DFT results

Crystal & Symmetry & System & Theory & Remark & Result \\
\hline
TiSnS2Se2 & C2/m & +2% uniaxial strain along [010] & vdW-DF & - & density of states within about 0.2 eV of the Fermi level 0.308 states/eV per atom; energy relative to the unstrained cell 2.281 meV/atom; uniaxial stress, positive in tension 1.451 GPa \\
Sn4SSe3 & Pmm2 & on the lattice of Zn4SSe3 & optB88-vdW & - & density of states within about 0.2 eV of the Fermi level 0.438 states/eV per atom \\
MoAgO3 & Pm-3m, cubic & - & r2SCAN & doubtful & density of states within about 0.2 eV of the Fermi level 0.235 states/eV per atom \\
SnZn3O4 & P4/mmm & - & PBE & - & density of states within about 0.2 eV of the Fermi level 0.091 states/eV per atom \\
CuTi & P4/nmm, tetragonal & - & WC & - & density of states within about 0.2 eV of the Fermi level 0.581 states/eV per atom; mean Fermi velocity 3.943 10⁵ m/s \\
Co3Pt3MoTi & P-4m2, tetragonal & - & LDA & - & density of states within about 0.2 eV of the Fermi level 0.855 states/eV per atom; spin polarisation near the Fermi level -10.04 %; largest spin moment on one atom 0.491 μB \\
TaNbC & P3m1 & - & r2SCAN & - & density of states within about 0.2 eV of the Fermi level 0.244 states/eV per atom; mean Fermi velocity 4.099 10⁵ m/s \\
TaWRh6 & P4/mmm & on the lattice of TaWCo6 & r2SCAN & - & density of states within about 0.2 eV of the Fermi level 0.398 states/eV per atom \\
MoReS2Se2 & P-6m2 & +1% biaxial strain in the (0001) plane, other dimensions held & PBE+D3(BJ) & - & density of states within about 0.2 eV of the Fermi level 0.440 states/eV per atom; energy relative to the unstrained cell 2.028 meV/atom; mean in-plane stress, positive in tension 1.903 GPa \\
rocksalt InP & Fm-3m, cubic & in the unit cell of InAs & LDA & - & density of states within about 0.2 eV of the Fermi level 0.619 states/eV per atom; mean Fermi velocity 7.108 10⁵ m/s \\
NbSnS4 & - & sheet, +1.5% uniaxial strain in its plane, at right angles to a shortest lattice vector & PBEsol & - & density of states within about 0.2 eV of the Fermi level 0.449 states/eV per atom; energy relative to the unstrained cell 1.715 meV/atom; uniaxial stress, positive in tension 1.019 N/m \\
Al2Ti & Cmmm, orthorhombic & +1% strain applied along the [010] axis & PBEsol & - & density of states within about 0.2 eV of the Fermi level 0.452 states/eV per atom \\